DFT results

| formula | space group | system | theory | averaged surface energy E$_{surf}$ [J m⁻²] | average of the principal surface stresses (mean of both faces, tension positive) [N/m] |
|---|---|---|---|---|---|
| CaCu$_{5}$ | P6/mmm | (10$\bar{1}$0) surface, terminated by Cu over 2 Cu and, on the other side, terminated by CaCu over Cu | DFT (r2SCAN) | 1.27 | 1.1 |
| Sc$_{7}$Ga$_{3}$N$_{2}$ | Cmmm | (110) surface, terminated by half a layer of Ga over Sc and, on the other side, terminated by half a layer of Ga over Sc and ScN | DFT (r2SCAN) | 1.50 | 1.7 |
| lithium calcium uranium fluoride (LiCaUF₈) | I4̄ | (101) slab, outermost layer F, subsurface Li and, on the other side, outermost layer F, subsurface F and F | r²SCAN+U | 0.35 | -0.3 |
| Hf$_{2}$Ag | I4/mmm | (101) surface, terminated by Ag over Hf and, on the other side, terminated by Hf over Hf | DFT (r2SCAN) | 2.09 | 2.0 |